At the HSE06@PBE level, a nanosheet of tungsten molybdenum telluride WMoTe4 (in-plane strain: +1%, biaxial) shows a theoretical smallest valence-to-conduction band gap at the same k-point of 1.552 eV.